{"compound": "NiZnSb", "space_group": "F-43m", "system": "r2SCAN structure", "method": "HSE06 + Boltzmann transport with a constant relaxation time", "remark": "the same calculation in r2SCAN missed its lab check on Hall coefficients for a constant mean free path", "ordinary Hall effect (OHE) coefficient at 295 K (weak field, negative for electrons) [×10⁻¹⁰ m³/C]": 1.36}
{"compound": "BaMg2", "space_group": "P63/mmc", "system": "r2SCAN-optimized geometry", "method": "r²SCAN + Boltzmann transport with a constant mean free path", "remark": "this method missed its lab check; so anisotropic that a polycrystal's value can lie far from the mean", "ordinary Hall coefficient R_0 at 295 K in a weak field parallel to a (negative for electron-like carriers) [×10⁻¹⁰ m³/C]": 6.14, "R_H (ordinary, B → 0, B ∥ c, T = 295 K, negative if electron-like) [×10⁻¹⁰ m³/C]": 7.53, "ordinary Hall effect (OHE) coefficient averaged over orientations at 295 K (weak field, negative for electrons) [×10⁻¹⁰ m³/C]": 6.60}